Calculated properties

Crystal  Case  Functional  Lowest Hirshfeld spin population on one I atom  Highest Hirshfeld spin population on one I atom
gaseous CFI3⁺  doublet, rearranged, cation of: fluorotriiodomethane  ωB97X-D3(BJ)  0.00  0.49